Computed values

* Ba2Sr2TiCoO8 in Amm2, #38: PBEsol (remark: doubtful: the average over energy may be far from the value at the Fermi level itself, and can even change the other way) mean density of states in a window of roughly ±0.4 eV centred on E_F 0.326 states/eV per atom
* hafnium zirconium tin selenide Hf2ZrSnSe8 in P2/m, #10, neutral Li interstitial defect (Li_i), 24-atom cell: optB88-vdW mean density of states in a window of roughly ±0.4 eV centred on E_F 0.193 states/eV per atom
* Au8Ag3Al2 intermetallic in Cmmm, #65: r2SCAN mean density of states in a window of roughly ±0.4 eV centred on E_F 0.297 states/eV per atom
* NiSn4 in P4/nbm, Al substituting for Sn, 12.5% Al: PBEsol mean density of states in a window of roughly ±0.4 eV centred on E_F 0.440 states/eV per atom
* Hf6Zr2Mn intermetallic in P-62m, #189, neutral Hf-on-Zr antisite defect (Hf_Zr), 27-atom cell: r²SCAN+SOC mean density of states in a window of roughly ±0.4 eV centred on E_F 1.074 states/eV per atom
* Ti2Rh in I4/mmm, Lu substituting for Rh, 1 in 9: OFR2 mean density of states in a window of roughly ±0.4 eV centred on E_F 0.897 states/eV per atom
* VFe3 intermetallic in Fmmm, #69: r2SCAN (remark: doubtful) mean density of states in a window of roughly ±0.4 eV centred on E_F 0.541 states/eV per atom, spin polarization around the Fermi energy -46.29 %, maximum site-projected spin moment 2.663 μB
* MgSc4Ir2Cu intermetallic in R-3m, #166, neutral Sc vacancy (V_Sc) (next to 1 Cu, 4 Ir, 3 Mg and 6 Sc), 32-atom cell: PBEsol mean density of states in a window of roughly ±0.4 eV centred on E_F 0.679 states/eV per atom
* tantalum nickel phosphide TaNiP in Pnma, #62: r²SCAN+SOC mean density of states in a window of roughly ±0.4 eV centred on E_F 0.299 states/eV per atom
* Ta3W2N5 in Amm2, neutral Ta-on-W antisite (site 1 of 2), 50-atom cell: HSE06 mean density of states in a window of roughly ±0.4 eV centred on E_F 0.276 states/eV per atom
* yttrium platinum phosphide Y2Pt8P in Cm, #8, neutral O interstitial defect (O_i), 33-atom cell: vdW-DF-cx mean density of states in a window of roughly ±0.4 eV centred on E_F 0.440 states/eV per atom
* Nb3Ir in Pm-3n, Au substituting for Nb, 1 in 24: PBEsol mean density of states in a window of roughly ±0.4 eV centred on E_F 0.761 states/eV per atom
* Au4In10Bi intermetallic in P-1, #2, neutral Au vacancy (V_Au) (site 1 of 2), 30-atom cell: r²SCAN+SOC mean density of states in a window of roughly ±0.4 eV centred on E_F 0.371 states/eV per atom
* sodium barium tantalum oxide NaBa2Ta3O9 in P-3m1, #164, neutral Ba vacancy (V_Ba), 30-atom cell: r2SCAN mean density of states in a window of roughly ±0.4 eV centred on E_F 0.170 states/eV per atom
* AuInSn in P63mc, Zn substituting for Au, 1 in 8: MS-B86bl mean density of states in a window of roughly ±0.4 eV centred on E_F 0.399 states/eV per atom
* NbWMoCo5 intermetallic in Amm2, #38, neutral W vacancy (V_W), 32-atom cell: r²SCAN+rVV10 (remark: doubtful) mean density of states in a window of roughly ±0.4 eV centred on E_F 0.860 states/eV per atom, spin polarization around the Fermi energy -16.47 %, total spin moment m_s of the cell 19.6 μB, maximum site-projected spin moment 1.760 μB
* Cu9Zn2Ge in P4/mmm: LDA mean density of states in a window of roughly ±0.4 eV centred on E_F 0.287 states/eV per atom
* sodium copper vanadium oxide NaCu3V4O12 in Im-3, #204: r2SCAN mean density of states in a window of roughly ±0.4 eV centred on E_F 0.360 states/eV per atom
* iridium germanide Ir3Ge in I4/mcm, #140: LDA mean density of states in a window of roughly ±0.4 eV centred on E_F 0.585 states/eV per atom
* YSc2Rh3 intermetallic in P4/mmm, #123, neutral Sc-on-Y antisite defect (Sc_Y), 24-atom cell: PBEsol mean density of states in a window of roughly ±0.4 eV centred on E_F 0.449 states/eV per atom
* Pd2In intermetallic in C2/m, #12: HSE06 mean density of states in a window of roughly ±0.4 eV centred on E_F 0.247 states/eV per atom
* MgIn5Se8 in I-4m2, neutral N interstitial, 28-atom cell: HSE06 mean density of states in a window of roughly ±0.4 eV centred on E_F 0.114 states/eV per atom
* MgPt4Pd4 intermetallic in I4/mmm, #139, neutral Pt-on-Pd antisite defect (Pt_Pd), 27-atom cell: PBEsol mean density of states in a window of roughly ±0.4 eV centred on E_F 1.038 states/eV per atom
* hexagonal dicobalt phosphide: PBEsol mean density of states in a window of roughly ±0.4 eV centred on E_F 1.004 states/eV per atom, spin polarization around the Fermi energy -52.95 %, maximum site-projected spin moment 0.783 μB